Calculated properties

Task: estimate the HSE06 result for BeCd2HgTe4 (space group #121).
Answer: E_mix (ref. BeCd3Te4 and BeHg3Te4, both I-42m) 0.892 meV/atom